First-principles data

Q: What does PBE give for NiAg (P4/mmm)?
A: The elastic Debye temperature θ_D is 295.3 K.

Q: What does MACE-MPA-0 (machine-learned potential) give for VTiSi₂ (Pmmm, orthorhombic)?
A: The bulk modulus B is 151 GPa.